Calculated properties

Q: What does PET-OMat-S (machine-learned potential) give for LuTlSe2 in R-3m?
A: The isotropic shear modulus μ (Hill approximation) is 23.66 GPa, the polycrystalline Young's modulus (Hill) is 59.56 GPa, the elastic stiffness coefficient c11 is 74.46 GPa, the elastic stiffness coefficient c12 is 21.63 GPa, the elastic stiffness coefficient c13 is 26.20 GPa and the elastic stiffness coefficient c33 is 72.89 GPa.

Task: estimate the rev-vdW-DF2 result for Ge2HfSe2Te2 in C2/m.
Answer: mean Hf-site bond distance (CN = 6) 2.803 Å

Q: What does HSE06 give for Sc2SeTe2 in R-3m?
A: The computed band-gap energy is 0.86 eV.

Q: What does r²SCAN give for FePtBi6 in C2/m (lattice fixed to that of FePtSb6)?
A: The average nearest-neighbour interatomic distance is 2.546 Å and the average distance from the Bi site to its first coordination shell is 2.768 Å.